First-principles data

When the initial uptake of bis(ethylbenzene)molybdenum with no inhibitor on clean Pt(111) vs. amorphous SiO<sub>2</sub> with 4.1 OH/nm² (precursor at 10 Pa) is calculated with transition-state theory on rev-vdW-DF2//r2SCAN+rVV10 (no better than guessing on published processes) (remark: this method missed its lab check on sticking probabilities; first steps on ideal surfaces, not a film's selectivity; one patch of a glass that a learned potential made; the limits are for a further step that takes 1 s or no time; the slab has a lower form; this approach missed its lab check on selectivity; uptake on Pt(111) may be too high; uptake on SiO2 is rough), the lower limit of log10 of the uptake-rate ratio Pt(111)/SiO<sub>2</sub> at 150 °C is 6.5, the lower limit of log10 of the uptake-rate ratio Pt(111)/SiO<sub>2</sub> at 250 °C is 6.4, the lower limit of log10 of the uptake-rate ratio Pt(111)/SiO<sub>2</sub> at 350 °C is 6.3, the upper bound on log10 of the uptake-rate ratio, Pt(111) to SiO<sub>2</sub>, at 150 °C is 8.9, the upper bound on log10 of the uptake-rate ratio, Pt(111) to SiO<sub>2</sub>, at 250 °C is 10.9 and the upper bound on log10 of the uptake-rate ratio, Pt(111) to SiO<sub>2</sub>, at 350 °C is 12.3.
We ran LAK on r2SCAN geometries on an In atom (bonded to 5 O; to 6 O without the defect; 2.59 Å from the defect) at an O vacancy holding two H (charge +2; as one H on metal and a hydroxyl; the missing O was bonded to 2 In and 2 Ga; nearest metals Ga at 1.8 Å, In at 2.0 Å, Ga at 2.4 Å, In at 2.6 Å and In at 3.7 Å) in amorphous InGaZnO<sub>4</sub> generated with a cooling rate of 270 K/ps (remark: such values missed their lab check, which had only other elements; a learned potential made the glass) and found that its nuclear quadrupole interaction constant C_Q(¹¹⁵In) is -138 MHz.
We ran B3LYP-D4/C-PCM on the intermediate in the aqueous cleavage of the Si-H bond of Si(GeH3)(OH)2-H (a cluster model of SiGe) by HF2⁻ (3 further explicit waters, etchant at 1 mol/L, associative path; at this point: adduct) and found that its distance between the central Si and the leaving H is 1.482 Å, its interatomic distance between Si and F in the new bond is 1.779 Å and its angle between the newly formed bond and the leaving-group bond is 89 deg.
We ran PBE0-D3(BJ) on gaseous [ZnMe(NEt2)]2 and found that its permanent electric dipole moment is 0.39 D, its ε<sub>HOMO</sub> is -5.96 eV, its calculated HOMO-LUMO energy gap is 5.65 eV, its E<sub>ZPVE</sub> is 915.7 kJ/mol, its standard entropy S° at 298 K is 659 J/(mol K) and its harmonic vibrational frequency of the most intense IR band is 2967 cm-1.
When an O atom (bonded to 3 In and 1 Zn; 3.18 Å from the defect) at interstitial H (charge -1; as H on metal; nearest metals Zn at 1.6 Å, Zn at 1.9 Å, Zn at 2.1 Å, Zn at 2.3 Å and Zn at 3.0 Å) in amorphous In-Ga-Zn oxide (In:Ga:Zn = 2:1:3) is calculated with r2SCAN (remark: not checked against measurements; a learned potential made the glass; usually not the lowest form at this charge; without the cell's charged background, about 0.2 eV higher per unit of positive charge; with the core hole its sign may differ), the O 1s binding energy shift in the initial-state approximation, relative to the O mean in the pristine film is -0.31 eV and the defect-induced initial-state shift in the O 1s binding energy of the same atom is -0.28 eV.
We ran PBEsol on the Cu adatom on fcc Cu(110) (ideal cut) (remark: the same calculation in r2SCAN missed its lab check) and found that its energy barrier to migration parallel to [-110] is 0.32 eV, its total diffusion barrier along [-110] (formation energy plus migration barrier) is 0.73 eV, its energy barrier to migration at right angles to [-110] is 0.37 eV and its activation energy for diffusion perpendicular to [-110] (sum of formation and migration energies) is 0.78 eV.
When YReB<sub>4</sub> (space group Pbam) (r2SCAN structure, axes c < a < b) is calculated with PBEsol + Boltzmann transport with a constant mean free path (remark: the same calculation in r2SCAN missed its lab check; the mean Hall coefficient's sign depends on the scattering that is assumed), the low-field ordinary Hall constant at 295 K for a field applied along the a direction (positive if hole-like) is -1.01 ×10⁻¹⁰ m³/C, the ordinary low-field Hall coefficient R<sub>H</sub> for B ∥ b at 295 K (negative for electrons) is -3.68 ×10⁻¹⁰ m³/C, the low-field ordinary Hall coeff. (295 K, B ∥ c, n-type negative) is -4.06 ×10⁻¹⁰ m³/C and the ordinary ⟨R<sub>H</sub>⟩ (295 K, B → 0, orientation average) is -2.92 ×10⁻¹⁰ m³/C.
When H* on β-Si<sub>3</sub>N<sub>4</sub>(0001) covered with 6.0 OH and 6.0 NH per nm² (coverage 0.67 per nm²) is calculated with HSE06-D3//r2SCAN+rVV10 (remark: not checked against measurements; the surface is metastable, as it has a lower form), the adsorption energy (negative if bound) is -0.04 eV and the adsorption energy using one-half the total energy of free H<sub>2</sub> as the zero is 2.22 eV.
When EuGe2-type strontium digermanide (r2SCAN structure) is calculated with LAK, the G/A (ballistic) across (0001) is 0.0369 ×10¹⁵ S/m², the G/A (ballistic) across (10-10) is 0.0651 ×10¹⁵ S/m², the G/A (ballistic) across (11-20) is 0.0652 ×10¹⁵ S/m² and the G/A (ballistic) across (10-11) is 0.0565 ×10¹⁵ S/m².
When the reaction C-H* + RuO4 → C-(RuO4·H)* on methyl-functionalized amorphous SiO<sub>2</sub> (model of SiOCH) with 2.8 Si-CH<sub>3</sub>/nm² and 1.4 OH/nm² (1.45 nm² cell, gas at 10 Pa) is calculated with transition-state theory on rev-vdW-DF2//r2SCAN+rVV10 (remark: this method missed its lab check on sticking probabilities; a lower, reacted state exists; one patch of a glass that a learned potential made; the slab may have a lower form), the Arrhenius E<sub>a</sub> of the reaction from the adsorbed state at 250 °C is 1.19 eV, the log k (base 10, k in s⁻¹) for the surface reaction from the adsorbed state at 250 °C is 0.0, the log10(k<sub>rev</sub>/s⁻¹) at 250 °C is -3.9 and the log10 of the reaction probability at 250 °C is -11.9.
When the reaction SiH4(g) → SiH3* + H* (dissociative adsorption; SiH3 goes to the Ge atom and H to the Si atom) at two neighbouring rebonded atoms at a step's foot (bare Si and bare Ge) on Si(001)-(2×1) with SB steps having rebonded edges and H passivation away from the reaction site (4.73 nm² cell) is calculated with rev-vdW-DF2//r2SCAN+rVV10 (remark: not checked against measurements), the adsorption energy prior to reaction, negative for binding is -0.51 eV and the reaction energy relative to the separated reactants is -2.20 eV.
When the reaction [C4H9N]H* + HfCp(NMe2)3 → [C4H9N]Hf(C5H5)(NMe2)2* + HNMe2 (HfCp(NMe2)3 = (cyclopentadienyl)tris(dimethylamido)hafnium) at a full inhibitor layer of butylamine (bound by BuNH2 + OH* → C4H10N* + H2O; 4.2 per nm²) on amorphous HfO2 with 6.7 OH per nm² (1.19 nm² cell) is calculated with HSE06-D3(BJ)//r2SCAN+rVV10 (remark: not checked against measurements; a higher saddle may lie on the way; one patch of a glass that a learned potential made), the E<sub>TS</sub> − E(separated reactants) is 2.36 eV and the activation barrier relative to the adsorbed state is 3.20 eV.
We ran rev-vdW-DF2 on the band of the Si-H stretch of SiH3 bonded to Si (one mode per cell) at the reacting site after the step SiH4(g) → SiH3* + H* (at the two atoms of one dimer (bare Si and bare Si)) on clean Si0.75Ge0.25(001)-2×1 (2.4 nm² cell) (remark: not checked against measurements; the product may have lower forms) and found that its infrared band strength per cell for out-of-plane polarisation is 24 km/mol.
We ran r2SCAN-D4//ωB97X-D3(BJ) on e + Te(CF<sub>3</sub>)Cl → Cl + Te(CF<sub>3</sub>)+ + 2e (dissociative ionization, gas phase) (remark: not checked against measurements) and found that its E<sub>th</sub> (thermochemical, 0 K) is 11.74 eV.
We ran transition-state theory on rev-vdW-DF2//r2SCAN+rVV10 (no better than guessing on published processes) on the initial uptake of Mo(C6H6)2 after the inhibitor acetylacetone (enol) (100 Pa; a full layer wherever it stays) on uncovered TiN(100) compared with amorphous SiO<sub>2</sub> having an OH density of 4.1 nm⁻² (precursor at 10 Pa) (remark: this method missed its lab check on sticking probabilities; first steps on ideal surfaces, not a film's selectivity; one patch of a glass that a learned potential made; the limits are for a further step that takes 1 s or no time; the slab has a lower form; this approach missed its lab check on selectivity; uptake on SiO2 may be too low; uptake on TiN(100) is rough) and found that its lower bound of log10 of the TiN(100)-to-SiO<sub>2</sub> uptake-rate ratio at 150 °C is -42.5, its lower bound of log10 of the TiN(100)-to-SiO<sub>2</sub> uptake-rate ratio at 250 °C is -34.3, its lower bound of log10 of the TiN(100)-to-SiO<sub>2</sub> uptake-rate ratio at 350 °C is -28.7, its upper limit of log10 of the uptake rate on TiN(100) over that on SiO<sub>2</sub> at 150 °C is -39.1, its upper limit of log10 of the uptake rate on TiN(100) over that on SiO<sub>2</sub> at 250 °C is -28.9 and its upper limit of log10 of the uptake rate on TiN(100) over that on SiO<sub>2</sub> at 350 °C is -22.0.
We ran PBE0-D3(BJ)//ωB97X-D3(BJ) on the gas-phase reaction e + MgBr → Br⁺ + Mg + 2e (remark: not checked against measurements) and found that its E<sub>th</sub> (thermochemical, 0 K) is 14.48 eV.